1. Al8SbAs7 (F-43m), iron interstitial defect, an ordered alloy: r2SCAN with HSE06 band edges (remark: a lower state may be missing) zero phonon line (hole capture at charge 0) 1.24 eV, relaxation energy (hole capture at charge 0) 0.19 eV, mean phonon energy (hole capture at charge 0) 39 meV, lower bound on the Huang Rhys factor (hole capture at charge 0) 4.9, classical barrier to nonradiative capture (hole capture at charge 0) 1.46 eV, emission width at 300 K (hole capture at charge 0) 0.25 eV
2. MgZn7Se8 (F-43m), Pt on Zn's site, an ordered alloy, on the 4b site with 4 Se neighbours at a mean 2.47 Å: DD-RSH-CAM zero phonon line (hole capture at charge -1) 1.97 eV, relaxation energy (hole capture at charge -1) 0.23 eV, mean phonon energy (hole capture at charge -1) 24 meV, lower bound on the Huang Rhys factor (hole capture at charge -1) 9.8, classical barrier to nonradiative capture (hole capture at charge -1) 3.25 eV, emission peak if radiative (hole capture at charge -1) 1.74 eV
3. InAl3P4 (P-43m), substitutional zirconium impurity at the aluminum site, an ordered alloy: HSE06 (remark: this method missed its lab check on levels) zero phonon line (hole capture at charge 0) 1.63 eV, relaxation energy (hole capture at charge 0) 0.15 eV, mean phonon energy (hole capture at charge 0) 43 meV, lower bound on the Huang Rhys factor (hole capture at charge 0) 3.4, classical barrier to nonradiative capture (hole capture at charge 0) 3.76 eV, emission peak if radiative (hole capture at charge 0) 1.48 eV
4. rutile GeO2 (P42/mnm), substitutional scandium impurity at the germanium site: r2SCAN with HSE06 band edges + a polaron self-interaction correction (remark: this method missed its lab check on levels) zero phonon line (electron capture at charge 0) 3.11 eV, relaxation energy (electron capture at charge 0) 1.06 eV, mean phonon energy (electron capture at charge 0) 66 meV, lower bound on the Huang Rhys factor (electron capture at charge 0) 16.1, classical barrier to nonradiative capture (electron capture at charge 0) 0.98 eV, emission width at 300 K (electron capture at charge 0) 0.67 eV
5. monoclinic As2Se3, substitutional tungsten impurity at the arsenic site, on the 4e site with 3 Se neighbours at a mean 2.43 Å: HSE06 (remark: a lower state may be missing; a charge may not be stable) zero phonon line (electron capture at charge +1) 1.32 eV, relaxation energy (electron capture at charge +1) 0.84 eV, classical barrier to nonradiative capture (electron capture at charge +1) 0.07 eV
6. cubic CdS (F-43m), substitutional platinum impurity at the cadmium site: DD-RSH-CAM zero phonon line (electron capture at charge +1) 1.57 eV, relaxation energy (electron capture at charge +1) 0.31 eV, mean phonon energy (electron capture at charge +1) 35 meV, classical barrier to nonradiative capture (electron capture at charge +1) 1.28 eV, emission peak if radiative (electron capture at charge +1) 1.26 eV, emission width at 300 K (electron capture at charge +1) 0.32 eV
7. ScAl7N8 (Cm), substitutional lead impurity at the scandium site, an ordered alloy: HSE06 (remark: a charge may not be stable; this method missed its lab check on levels) zero phonon line (hole capture at charge 0) 3.77 eV, relaxation energy (hole capture at charge 0) 0.93 eV, mean phonon energy (hole capture at charge 0) 73 meV, lower bound on the Huang Rhys factor (hole capture at charge 0) 12.8, classical barrier to nonradiative capture (hole capture at charge 0) 2.15 eV, emission peak if radiative (hole capture at charge 0) 2.83 eV
8. wurtzite BeO (P63mc), Cd on Be's site: HSE06 (remark: a charge may not be stable) zero phonon line (hole capture at charge -1) 8.07 eV, relaxation energy (hole capture at charge -1) 1.26 eV, mean phonon energy (hole capture at charge -1) 97 meV, lower bound on the Huang Rhys factor (hole capture at charge -1) 13.1, classical barrier to nonradiative capture (hole capture at charge -1) 9.15 eV, emission peak if radiative (hole capture at charge -1) 6.80 eV
9. alpha-SnO (P4/nmm), Nb on Sn's site: DD-RSH-CAM (remark: an unsure finite-size correction; this method missed its lab check on levels) zero phonon line (hole capture at charge +1) 0.32 eV
10. InAl7N8 (Cm), substitutional barium impurity at the aluminum site, an ordered alloy, on the 2a site with 4 N neighbours at a mean 1.91 Å: DD-RSH-CAM (remark: this method missed its lab check on levels) zero phonon line (electron capture at charge 0) 3.25 eV, relaxation energy (electron capture at charge 0) 0.75 eV, mean phonon energy (electron capture at charge 0) 67 meV, lower bound on the Huang Rhys factor (electron capture at charge 0) 11.3, classical barrier to nonradiative capture (electron capture at charge 0) 2.07 eV, emission peak if radiative (electron capture at charge 0) 2.50 eV
11. cristobalite-like GeSe2 (I-42d), tungsten interstitial defect: r2SCAN+rVV10 with HSE06 band edges (remark: a lower state may be missing) zero phonon line (hole capture at charge 0) 1.24 eV, relaxation energy (hole capture at charge 0) 0.20 eV, mean phonon energy (hole capture at charge 0) 18 meV, lower bound on the Huang Rhys factor (hole capture at charge 0) 11.0, classical barrier to nonradiative capture (hole capture at charge 0) 1.34 eV, emission width at 300 K (hole capture at charge 0) 0.24 eV
12. ZrO2 (P42/nmc), Be on Zr's site: DD-RSH-CAM zero phonon line (electron capture at charge +3) 4.44 eV, relaxation energy (electron capture at charge +3) 1.78 eV, mean phonon energy (electron capture at charge +3) 86 meV, lower bound on the Huang Rhys factor (electron capture at charge +3) 20.6, classical barrier to nonradiative capture (electron capture at charge +3) 0.99 eV, emission peak if radiative (electron capture at charge +3) 2.65 eV
13. c-BN, substitutional gadolinium impurity at the boron site: HSE06 (remark: not converged with the cell's size) zero phonon line (electron capture at charge +1) 5.45 eV, relaxation energy (electron capture at charge +1) 0.65 eV, mean phonon energy (electron capture at charge +1) 102 meV, classical barrier to nonradiative capture (electron capture at charge +1) 8.82 eV, emission peak if radiative (electron capture at charge +1) 4.80 eV, emission width at 300 K (electron capture at charge +1) 0.62 eV
14. YAG (Y3Al5O12) (Ia-3d), substitutional vanadium impurity at the aluminum site, on the 16a site with 6 O neighbours at a mean 1.92 Å: HSE06 (remark: this method missed its lab check on levels) zero phonon line (electron capture at charge +1) 3.52 eV, relaxation energy (electron capture at charge +1) 1.13 eV, mean phonon energy (electron capture at charge +1) 88 meV, lower bound on the Huang Rhys factor (electron capture at charge +1) 12.9, classical barrier to nonradiative capture (electron capture at charge +1) 1.27 eV, emission peak if radiative (electron capture at charge +1) 2.39 eV
15. Al7BN8 (Cm), interstitial Ti, an ordered alloy: HSE06 (remark: a lower state may be missing; the guest may have taken a host atom's site; this method missed its lab check on levels) zero phonon line (hole capture at charge +1) 2.90 eV, relaxation energy (hole capture at charge +1) 0.76 eV, mean phonon energy (hole capture at charge +1) 85 meV, lower bound on the Huang Rhys factor (hole capture at charge +1) 8.9, classical barrier to nonradiative capture (hole capture at charge +1) 1.52 eV, emission peak if radiative (hole capture at charge +1) 2.15 eV
16. 2H-MoTe2, hydrogen interstitial defect: HSE06 zero phonon line (hole capture at charge 0) 0.75 eV, relaxation energy (hole capture at charge 0) 0.39 eV, mean phonon energy (hole capture at charge 0) 16 meV, lower bound on the Huang Rhys factor (hole capture at charge 0) 25.0, classical barrier to nonradiative capture (hole capture at charge 0) 0.08 eV, emission peak if radiative (hole capture at charge 0) 0.36 eV